Calculated properties

[rev-vdW-DF2] Si3H8 adsorbed on Si-terminated tetragonal WSi2(112) precovered with 9.6 CO per nm², A = 1.24 nm² (remark: the surface itself rearranges; the layer rearranges into a lower form than its reference; the layer has a lower arrangement that the search missed; the search may have missed a lower arrangement of the layer; may include a further rebuilding of the surface; the layer is metastable): largest Si-H bond length inside the adsorbate = 1.50 Å, r_max(Si–Si), adsorbate-internal bonds = 2.35 Å